Simulation summary

the reaction COOH* → CO2* + H* on Mo/Si-terminated tetragonal MoSi2(110); harmonic transition-state theory on RPBE//rev-vdW-DF2; log10(k_f/s⁻¹) at 200 °C: 5.9; log10(k_f/s⁻¹) at 300 °C: 7.2; log10(k_f/s⁻¹) at 400 °C: 8.2; 300 °C reverse rate constant per site at unit coverages, log10(k/s⁻¹): 5.6
electron-induced dipolar dissociation of gaseous CH₂FCF₃ into F⁻ and CH₂FCF₂⁺, parent molecule: 1,1,1,2-tetrafluoroethane; B2GP-PLYP-D3(BJ)//ωB97X-D3(BJ) (remark: not checked against measurements); thermochemical threshold at 0 K: 10.24 eV
single adatom of Ru on Cu(111) with one quarter of its top-layer sites taken by Mo; RPBE (remark: the same calculation in r2SCAN+rVV10 missed its lab check on metal adatoms; the adatom is metastable, as it's lower once it enters or rearranges the surface; the added element's arrangement is assumed); E_ad, free-atom reference (negative for exothermic adsorption): -4.671 eV
an isolated pair of neutral Te and I atoms, lowest electronic state found, spin-unrestricted; scalar-relativistic MP2 (remark: unlike r2SCAN's); N↑ − N↓ at 0.9 Å separation: 3